Ti at the Rh Σ3 (112)[11̄0] symmetric tilt GB (fcc), one solute atom per 0.71 nm²
functional: RPBE
remark: the same calculation in r2SCAN missed its lab check
segregation energy from a substitutional site in bulk Rh (negative if bound) (most stable site): -0.09 eV

Pt at the coincidence interface of Rh(111) with Al-terminated α-Al2O3(0001), substituting on the most compressed Rh site, one solute atom per 0.75 nm², matched at 3:1 surface cells, rotated by 30°, Al2O3 strained by -2.2% and -2.2%
functional: r2SCAN
remark: not checked against measurements; an idealized interface, with no sites tried inside the Al2O3; the cell's two interfaces act on each other across the thin layer; the host has moments that may be an artifact
segregation energy from a substitutional site in bulk Rh (negative if bound): 0.02 eV